Crystal; System; Theory; Average polar distortion amplitude per anion, measured from the fluorite positions [Å]
Pca2₁ HfO2 with 6.25% Ca on cation sites, compensated by vacancies on 3.12% of O sites; (001) film at +2% biaxial strain, one quasi-random Hf30Ca2O62 cell; r²SCAN+rVV10; 0.247